Calculated properties

| Crystal | System | Functional | Remark | Result |
|---|---|---|---|---|
| shorted capacitor of wurtzite Al0.67Sc0.33N (0001) on Pt(111) and under W-ended WN(0001) | 8 cation planes thick, ordered alloy with zigzag chains of the rarer cation, fcc Pt and NiAs-type WN strained to fit the film, abrupt single-domain model, polarized toward the top interface, at the interface that the polarization points away from | r²SCAN+rVV10 | not checked against measurements | distance between the film's outermost cation plane and the first electrode plane 2.57 Å; intralayer buckling of the electrode's 1st layer 0.40 Å; QTAIM charge per unit area on the closer half of the electrode 0.48 e/nm²; mean Bader charge q$_{Bader}$ of the film's outermost N -1.83 e; maximum vertical offset Δz of the film's N from its outermost cations (positive toward the electrode) 0.49 Å |
| (10$\bar{1}$0) face of AlN with no preadsorbed species | etch step SF6(g) → 3 F (each on 1 Al) + SF3 (on 1 N) (SF6 breaking its S-F bond), 0.93 nm² slab model | r²SCAN+rVV10 | - | ΔZPE‡ (relative to the adsorbed state) -0.10 eV; ZPE(TS) − ZPE(separated reactants) -0.09 eV; ZPE correction to the reactant adsorption energy 0 eV; ZPE correction to ΔE$_{rxn}$ (product relative to separated reactants) -0.12 eV |
| amorphous In-Ga-Zn oxide (In:Ga:Zn = 1:2:1) | Ga atom (bonded to 4 O; to 5 O without the defect; 3.90 Å from the defect) at an O vacancy (charge 0; the missing O was bonded to 1 In and 3 Ga; nearest metals Ga at 1.4 Å, In at 2.0 Å, Ga at 2.3 Å, Ga at 2.6 Å and Ga at 3.5 Å) | HSE06 on r²SCAN geometries | such values missed their lab check; a learned potential made the glass | ⁷¹Ga QCC (C_Q) 16.8 MHz |
| protolytic elimination of HCl from WCl$_{6}$ + HBr to form WBrCl$_{5}$ in the gas phase | - | ωB97M-V//ωB97X-D3(BJ) | this method missed its lab check on transition metals' reaction enthalpies | ΔH$_{r}$(T = 298 K) 2.9 kJ mol⁻¹; free enthalpy of reaction Δ$_{r}$G at 100 °C and 1 bar -1.9 kJ mol⁻¹; free enthalpy of reaction Δ$_{r}$G at 200 °C and 1 bar -3.1 kJ mol⁻¹; free enthalpy of reaction Δ$_{r}$G at 300 °C and 1 bar -4.2 kJ mol⁻¹; free enthalpy of reaction Δ$_{r}$G at 400 °C and 1 bar -5.3 kJ mol⁻¹ |
| gaseous GaCl3(NCMe) | name: (acetonitrile)trichlorogallium | binary-encounter-Bethe (BEB) theory on G0W0 levels//ωB97X-D3(BJ) | not checked against measurements | incident electron energy at maximum ionization cross section 72 eV |
| gas-phase reaction of RhCl(PF3)2 with HN(CH3)2 to form Rh(N(CH3)2)(PF3)2 by proton transfer and HCl elimination | - | collision-limit rate theory on PBE0-D3(BJ)//ωB97X-D3(BJ) | the same calculation in ωB97M-V missed its lab check on rates; no saddle was found, and the real rate may be far lower; the pair may be trapped as a complex | log10 of an upper limit on the rate constant (cm³ molecule⁻¹ s⁻¹) at 100 °C in the high-pressure limit -19.7; log10 of an upper limit on the rate constant (cm³ molecule⁻¹ s⁻¹) at 200 °C in the high-pressure limit -17.8; log10 of an upper limit on the rate constant (cm³ molecule⁻¹ s⁻¹) at 300 °C in the high-pressure limit -16.6; log10 of an upper limit on the rate constant (cm³ molecule⁻¹ s⁻¹) at 400 °C in the high-pressure limit -15.7 |
| gas-phase dissociative ionization e⁻ + NiMe2(cod) → NiMe2⁺ + cod + 2 e⁻ | cod: 1,5-cyclooctadiene | ωB97M-V//ωB97X-D3(BJ) | not checked against measurements | thermodynamic energy threshold E$_{thr}$ at 0 K 9.11 eV |
| amorphous indium zinc oxide with an atomic In:Zn ratio of 2:1 | O atom (bonded to 4 In; 2.84 Å from the defect) at an O vacancy holding one H (charge -1; as H on metal; the missing O was bonded to 3 In; nearest metals In at 1.7 Å, In at 1.9 Å, In at 2.2 Å, In at 3.3 Å and In at 3.7 Å) | HSE06 on r²SCAN geometries | such values missed their lab check; a learned potential made the glass; it may ionize in a larger cell; metals trap two of the electrons, and in HSE06 such forms are almost never as stable as charge +1 | ¹⁷O quadrupole coupling C_Q (eQV_zz/h) -1.87 MHz |